Computed values

When FeNiF4 (Cmmm) is calculated with SevenNet-0 (machine-learned potential), the volume per atom is 12.1 Å3/atom.
When Sr2ZrSnO6 (I4/m) (+1.6% uniaxial strain along [001]) is calculated with LDA, the E(ε) − E(0) is 3.029 meV atom⁻¹ and the longitudinal stress in uniaxial tension (+) or compression (−) is 4.486 GPa.